palladium–tantalum neutral-atom pair in isolation, lowest electronic state identified / scalar-relativistic r2SCAN / ΔE from the lowest to the next-lowest electronic configuration found at R = 1.5 Å 0.76 eV / ΔE from the lowest to the next-lowest electronic configuration found at R = 1.6 Å 0.87 eV / ΔE from the lowest to the next-lowest electronic configuration found at R = 1.8 Å 0.63 eV / ΔE from the lowest to the next-lowest electronic configuration found at R = 2 Å 0.37 eV / ΔE from the lowest to the next-lowest electronic configuration found at R = 2.2 Å 0.23 eV
scandium–gallium neutral-atom pair in isolation, lowest electronic state identified / scalar-relativistic r2SCAN / ΔE from the lowest to the next-lowest electronic configuration found at R = 0.5 Å 0.28 eV / ΔE from the lowest to the next-lowest electronic configuration found at R = 0.9 Å 0.89 eV / ΔE from the lowest to the next-lowest electronic configuration found at R = 1 Å 0.11 eV / ΔE from the lowest to the next-lowest electronic configuration found at R = 1.1 Å 0.03 eV / ΔE from the lowest to the next-lowest electronic configuration found at R = 1.2 Å 0.50 eV / ΔE from the lowest to the next-lowest electronic configuration found at R = 1.3 Å 0.67 eV
strontium–gold neutral-atom pair in isolation, lowest electronic state identified / scalar-relativistic r2SCAN / ΔE from the lowest to the next-lowest electronic configuration found at R = 0.35 Å 0.16 eV / ΔE from the lowest to the next-lowest electronic configuration found at R = 0.4 Å 0.74 eV / ΔE from the lowest to the next-lowest electronic configuration found at R = 0.45 Å 0.42 eV / ΔE from the lowest to the next-lowest electronic configuration found at R = 0.5 Å 0.24 eV / ΔE from the lowest to the next-lowest electronic configuration found at R = 0.6 Å 0.79 eV / ΔE from the lowest to the next-lowest electronic configuration found at R = 0.7 Å 0.75 eV
germanium–lanthanum neutral-atom pair in isolation, lowest electronic state identified / scalar-relativistic r2SCAN / ΔE from the lowest to the next-lowest electronic configuration found at R = 0.4 Å 0.24 eV / ΔE from the lowest to the next-lowest electronic configuration found at R = 0.5 Å 0.38 eV / ΔE from the lowest to the next-lowest electronic configuration found at R = 0.6 Å 0.52 eV / ΔE from the lowest to the next-lowest electronic configuration found at R = 0.8 Å 0.01 eV / ΔE from the lowest to the next-lowest electronic configuration found at R = 1.2 Å 0.82 eV / ΔE from the lowest to the next-lowest electronic configuration found at R = 1.3 Å 0.40 eV
an isolated pair of neutral Sr and Pb atoms, lowest electronic state found / scalar-relativistic r2SCAN / ΔE from the lowest to the next-lowest electronic configuration found at R = 2.6 Å 0.41 eV / ΔE from the lowest to the next-lowest electronic configuration found at R = 2.8 Å 0.43 eV
hafnium–lead neutral-atom pair in isolation, lowest electronic state identified / scalar-relativistic r2SCAN / ΔE from the lowest to the next-lowest electronic configuration found at R = 1.1 Å 0.23 eV / ΔE from the lowest to the next-lowest electronic configuration found at R = 1.2 Å 0.12 eV / ΔE from the lowest to the next-lowest electronic configuration found at R = 1.3 Å 0.01 eV / ΔE from the lowest to the next-lowest electronic configuration found at R = 1.4 Å 0.21 eV / ΔE from the lowest to the next-lowest electronic configuration found at R = 1.5 Å 0.07 eV / ΔE from the lowest to the next-lowest electronic configuration found at R = 1.6 Å 0.11 eV
manganese–niobium neutral-atom pair in isolation, lowest electronic state identified / scalar-relativistic r2SCAN / ΔE from the lowest to the next-lowest electronic configuration found at R = 1.2 Å 0.76 eV / ΔE from the lowest to the next-lowest electronic configuration found at R = 1.3 Å 0.74 eV / ΔE from the lowest to the next-lowest electronic configuration found at R = 1.4 Å 0.79 eV / ΔE from the lowest to the next-lowest electronic configuration found at R = 1.5 Å 0.90 eV
hydrogen–antimony neutral-atom pair in isolation, lowest electronic state identified / scalar-relativistic r2SCAN / ΔE from the lowest to the next-lowest electronic configuration found at R = 0.05 Å 0.17 eV / ΔE from the lowest to the next-lowest electronic configuration found at R = 0.07 Å 0.21 eV / ΔE from the lowest to the next-lowest electronic configuration found at R = 0.1 Å 0.32 eV / ΔE from the lowest to the next-lowest electronic configuration found at R = 0.125 Å 0.37 eV / ΔE from the lowest to the next-lowest electronic configuration found at R = 0.15 Å 0.37 eV / ΔE from the lowest to the next-lowest electronic configuration found at R = 0.2 Å 0.44 eV
copper–hafnium neutral-atom pair in isolation, lowest electronic state identified / scalar-relativistic r2SCAN / ΔE from the lowest to the next-lowest electronic configuration found at R = 1.6 Å 0.07 eV / ΔE from the lowest to the next-lowest electronic configuration found at R = 1.8 Å 0.01 eV / ΔE from the lowest to the next-lowest electronic configuration found at R = 2 Å 0.04 eV / ΔE from the lowest to the next-lowest electronic configuration found at R = 2.2 Å 0.09 eV
isolated Cs⁰–Cs⁰ atom pair, lowest electronic state identified / scalar-relativistic r2SCAN / ΔE from the lowest to the next-lowest electronic configuration found at R = 1.1 Å 0.23 eV / ΔE from the lowest to the next-lowest electronic configuration found at R = 1.2 Å 0.46 eV / ΔE from the lowest to the next-lowest electronic configuration found at R = 1.3 Å 0.15 eV / ΔE from the lowest to the next-lowest electronic configuration found at R = 1.4 Å 0.32 eV / ΔE from the lowest to the next-lowest electronic configuration found at R = 1.5 Å 0.72 eV / ΔE from the lowest to the next-lowest electronic configuration found at R = 1.6 Å 0.50 eV
nickel–barium neutral-atom pair in isolation, lowest electronic state identified / scalar-relativistic r2SCAN / ΔE from the lowest to the next-lowest electronic configuration found at R = 0.9 Å 0.97 eV / ΔE from the lowest to the next-lowest electronic configuration found at R = 1.1 Å 0.95 eV / ΔE from the lowest to the next-lowest electronic configuration found at R = 1.2 Å 0.78 eV / ΔE from the lowest to the next-lowest electronic configuration found at R = 1.3 Å 0.66 eV / ΔE from the lowest to the next-lowest electronic configuration found at R = 1.4 Å 0.62 eV / ΔE from the lowest to the next-lowest electronic configuration found at R = 1.5 Å 0.64 eV
an isolated pair of neutral V and Sr atoms, lowest electronic state found / scalar-relativistic r2SCAN / ΔE from the lowest to the next-lowest electronic configuration found at R = 0.3 Å 0.22 eV / ΔE from the lowest to the next-lowest electronic configuration found at R = 0.35 Å 0.07 eV / ΔE from the lowest to the next-lowest electronic configuration found at R = 0.4 Å 0.50 eV / ΔE from the lowest to the next-lowest electronic configuration found at R = 0.45 Å 0.96 eV / ΔE from the lowest to the next-lowest electronic configuration found at R = 0.5 Å 0.08 eV / ΔE from the lowest to the next-lowest electronic configuration found at R = 0.6 Å 0.17 eV
isolated Al⁰–Al⁰ atom pair, lowest electronic state identified / scalar-relativistic r2SCAN / ΔE from the lowest to the next-lowest electronic configuration found at R = 0.1 Å 0.05 eV / ΔE from the lowest to the next-lowest electronic configuration found at R = 0.15 Å 0.07 eV / ΔE from the lowest to the next-lowest electronic configuration found at R = 0.2 Å 0.63 eV / ΔE from the lowest to the next-lowest electronic configuration found at R = 0.25 Å 0.87 eV / ΔE from the lowest to the next-lowest electronic configuration found at R = 0.4 Å 0.77 eV / ΔE from the lowest to the next-lowest electronic configuration found at R = 0.45 Å 0.79 eV
palladium–xenon neutral-atom pair in isolation, lowest electronic state identified / scalar-relativistic r2SCAN / ΔE from the lowest to the next-lowest electronic configuration found at R = 0.9 Å 0.41 eV
magnesium–cesium neutral-atom pair in isolation, lowest electronic state identified / scalar-relativistic r2SCAN / ΔE from the lowest to the next-lowest electronic configuration found at R = 2 Å 0.42 eV / ΔE from the lowest to the next-lowest electronic configuration found at R = 2.2 Å 0.59 eV / ΔE from the lowest to the next-lowest electronic configuration found at R = 2.4 Å 0.57 eV / ΔE from the lowest to the next-lowest electronic configuration found at R = 2.6 Å 0.43 eV / ΔE from the lowest to the next-lowest electronic configuration found at R = 2.8 Å 0.27 eV / ΔE from the lowest to the next-lowest electronic configuration found at R = 3 Å 0.10 eV
germanium–zirconium neutral-atom pair in isolation, lowest electronic state identified / scalar-relativistic r2SCAN / ΔE from the lowest to the next-lowest electronic configuration found at R = 0.35 Å 0.78 eV / ΔE from the lowest to the next-lowest electronic configuration found at R = 0.6 Å 0.04 eV / ΔE from the lowest to the next-lowest electronic configuration found at R = 0.7 Å 0.59 eV / ΔE from the lowest to the next-lowest electronic configuration found at R = 0.8 Å 0.86 eV / ΔE from the lowest to the next-lowest electronic configuration found at R = 0.9 Å 0.82 eV / ΔE from the lowest to the next-lowest electronic configuration found at R = 1 Å 0.77 eV
an isolated pair of neutral Sr and Te atoms, lowest electronic state found / scalar-relativistic r2SCAN / ΔE from the lowest to the next-lowest electronic configuration found at R = 0.8 Å 0.79 eV / ΔE from the lowest to the next-lowest electronic configuration found at R = 0.9 Å 0.76 eV / ΔE from the lowest to the next-lowest electronic configuration found at R = 1 Å 0.72 eV / ΔE from the lowest to the next-lowest electronic configuration found at R = 1.1 Å 0.67 eV / ΔE from the lowest to the next-lowest electronic configuration found at R = 1.2 Å 0.12 eV / ΔE from the lowest to the next-lowest electronic configuration found at R = 1.3 Å 0.60 eV
an isolated pair of neutral P and Nb atoms, lowest electronic state found / scalar-relativistic r2SCAN / ΔE from the lowest to the next-lowest electronic configuration found at R = 1.1 Å 0.36 eV / ΔE from the lowest to the next-lowest electronic configuration found at R = 1.2 Å 0.18 eV / ΔE from the lowest to the next-lowest electronic configuration found at R = 1.3 Å 0.35 eV / ΔE from the lowest to the next-lowest electronic configuration found at R = 1.4 Å 0.34 eV / ΔE from the lowest to the next-lowest electronic configuration found at R = 1.5 Å 0.15 eV / ΔE from the lowest to the next-lowest electronic configuration found at R = 1.6 Å 0.24 eV
boron–xenon neutral-atom pair in isolation, lowest electronic state identified / scalar-relativistic r2SCAN / ΔE from the lowest to the next-lowest electronic configuration found at R = 2.8 Å 0.72 eV / ΔE from the lowest to the next-lowest electronic configuration found at R = 3 Å 0.46 eV
aluminum–titanium neutral-atom pair in isolation, lowest electronic state identified / scalar-relativistic r2SCAN / ΔE from the lowest to the next-lowest electronic configuration found at R = 0.35 Å 0.96 eV / ΔE from the lowest to the next-lowest electronic configuration found at R = 0.6 Å 0.88 eV / ΔE from the lowest to the next-lowest electronic configuration found at R = 0.8 Å 0.06 eV / ΔE from the lowest to the next-lowest electronic configuration found at R = 0.9 Å 0.61 eV / ΔE from the lowest to the next-lowest electronic configuration found at R = 1 Å 0.02 eV / ΔE from the lowest to the next-lowest electronic configuration found at R = 1.1 Å 0.14 eV
an isolated pair of neutral Ne and Sc atoms, lowest electronic state found / scalar-relativistic r2SCAN / ΔE from the lowest to the next-lowest electronic configuration found at R = 1.6 Å 0.43 eV / ΔE from the lowest to the next-lowest electronic configuration found at R = 1.8 Å 0.20 eV / ΔE from the lowest to the next-lowest electronic configuration found at R = 2 Å 0.07 eV / ΔE from the lowest to the next-lowest electronic configuration found at R = 2.2 Å 0.01 eV / ΔE from the lowest to the next-lowest electronic configuration found at R = 2.4 Å 0.06 eV / ΔE from the lowest to the next-lowest electronic configuration found at R = 2.6 Å 0.08 eV
calcium–yttrium neutral-atom pair in isolation, lowest electronic state identified / scalar-relativistic r2SCAN / ΔE from the lowest to the next-lowest electronic configuration found at R = 1.3 Å 0.27 eV / ΔE from the lowest to the next-lowest electronic configuration found at R = 1.4 Å 0.40 eV / ΔE from the lowest to the next-lowest electronic configuration found at R = 1.5 Å 0.49 eV / ΔE from the lowest to the next-lowest electronic configuration found at R = 1.6 Å 0.42 eV / ΔE from the lowest to the next-lowest electronic configuration found at R = 1.8 Å 0.44 eV / ΔE from the lowest to the next-lowest electronic configuration found at R = 2 Å 0.07 eV
argon–tantalum neutral-atom pair in isolation, lowest electronic state identified / scalar-relativistic r2SCAN / ΔE from the lowest to the next-lowest electronic configuration found at R = 0.45 Å 0.28 eV / ΔE from the lowest to the next-lowest electronic configuration found at R = 0.5 Å 0.10 eV / ΔE from the lowest to the next-lowest electronic configuration found at R = 0.6 Å 0.51 eV / ΔE from the lowest to the next-lowest electronic configuration found at R = 0.7 Å 0.75 eV / ΔE from the lowest to the next-lowest electronic configuration found at R = 0.8 Å 0.17 eV / ΔE from the lowest to the next-lowest electronic configuration found at R = 0.9 Å 0.64 eV
antimony–tantalum neutral-atom pair in isolation, lowest electronic state identified / scalar-relativistic r2SCAN / ΔE from the lowest to the next-lowest electronic configuration found at R = 0.4 Å 0.01 eV / ΔE from the lowest to the next-lowest electronic configuration found at R = 0.45 Å 0.98 eV / ΔE from the lowest to the next-lowest electronic configuration found at R = 1 Å 0.90 eV / ΔE from the lowest to the next-lowest electronic configuration found at R = 1.1 Å 0.10 eV / ΔE from the lowest to the next-lowest electronic configuration found at R = 1.2 Å 0.26 eV / ΔE from the lowest to the next-lowest electronic configuration found at R = 1.3 Å 0.17 eV
germanium–palladium neutral-atom pair in isolation, lowest electronic state identified / scalar-relativistic r2SCAN / ΔE from the lowest to the next-lowest electronic configuration found at R = 0.5 Å 0.78 eV / ΔE from the lowest to the next-lowest electronic configuration found at R = 0.6 Å 0.95 eV / ΔE from the lowest to the next-lowest electronic configuration found at R = 0.7 Å 0.95 eV / ΔE from the lowest to the next-lowest electronic configuration found at R = 0.8 Å 0.95 eV / ΔE from the lowest to the next-lowest electronic configuration found at R = 0.9 Å 0.70 eV / ΔE from the lowest to the next-lowest electronic configuration found at R = 1 Å 0.74 eV
titanium–krypton neutral-atom pair in isolation, lowest electronic state identified / scalar-relativistic r2SCAN / ΔE from the lowest to the next-lowest electronic configuration found at R = 3 Å 0.09 eV
titanium–thallium neutral-atom pair in isolation, lowest electronic state identified / scalar-relativistic r2SCAN / ΔE from the lowest to the next-lowest electronic configuration found at R = 1.3 Å 0.58 eV / ΔE from the lowest to the next-lowest electronic configuration found at R = 1.4 Å 0.62 eV / ΔE from the lowest to the next-lowest electronic configuration found at R = 1.5 Å 0.33 eV / ΔE from the lowest to the next-lowest electronic configuration found at R = 1.6 Å 0.02 eV / ΔE from the lowest to the next-lowest electronic configuration found at R = 1.8 Å 0.07 eV / ΔE from the lowest to the next-lowest electronic configuration found at R = 2 Å 0.33 eV
an isolated pair of neutral Ti and Ni atoms, lowest electronic state found / scalar-relativistic r2SCAN / ΔE from the lowest to the next-lowest electronic configuration found at R = 0.2 Å 0.39 eV / ΔE from the lowest to the next-lowest electronic configuration found at R = 0.25 Å 0.42 eV / ΔE from the lowest to the next-lowest electronic configuration found at R = 0.3 Å 0.37 eV / ΔE from the lowest to the next-lowest electronic configuration found at R = 0.35 Å 0.23 eV / ΔE from the lowest to the next-lowest electronic configuration found at R = 0.45 Å 0.66 eV / ΔE from the lowest to the next-lowest electronic configuration found at R = 0.8 Å 0.46 eV
phosphorus–xenon neutral-atom pair in isolation, lowest electronic state identified / scalar-relativistic r2SCAN / ΔE from the lowest to the next-lowest electronic configuration found at R = 2.8 Å 0.81 eV
krypton–tungsten neutral-atom pair in isolation, lowest electronic state identified / scalar-relativistic r2SCAN / ΔE from the lowest to the next-lowest electronic configuration found at R = 1 Å 0.02 eV / ΔE from the lowest to the next-lowest electronic configuration found at R = 1.1 Å 0.70 eV / ΔE from the lowest to the next-lowest electronic configuration found at R = 1.2 Å 0.83 eV / ΔE from the lowest to the next-lowest electronic configuration found at R = 1.3 Å 0.05 eV / ΔE from the lowest to the next-lowest electronic configuration found at R = 1.4 Å 0.12 eV / ΔE from the lowest to the next-lowest electronic configuration found at R = 1.5 Å 0.62 eV
neon–yttrium neutral-atom pair in isolation, lowest electronic state identified / scalar-relativistic r2SCAN / ΔE from the lowest to the next-lowest electronic configuration found at R = 3 Å 0.10 eV / ΔE from the lowest to the next-lowest electronic configuration found at R = 3.25 Å 0.07 eV
potassium–chromium neutral-atom pair in isolation, lowest electronic state identified / scalar-relativistic r2SCAN / ΔE from the lowest to the next-lowest electronic configuration found at R = 0.7 Å 0.09 eV / ΔE from the lowest to the next-lowest electronic configuration found at R = 0.8 Å 0.99 eV / ΔE from the lowest to the next-lowest electronic configuration found at R = 0.9 Å 0.17 eV / ΔE from the lowest to the next-lowest electronic configuration found at R = 1 Å 0.56 eV / ΔE from the lowest to the next-lowest electronic configuration found at R = 1.1 Å 0.11 eV / ΔE from the lowest to the next-lowest electronic configuration found at R = 1.2 Å 0.17 eV